Computed values

LaNi<sub>2</sub>Ga [R-3m] | r2SCAN | elastic constant (C11): 169 GPa | elastic constant (C12): 67.5 GPa | elastic constant (C13): 60.3 GPa | elastic constant (C33): 126 GPa | elastic constant (C44): 18.0 GPa | elastic constant (C14): -7.3 GPa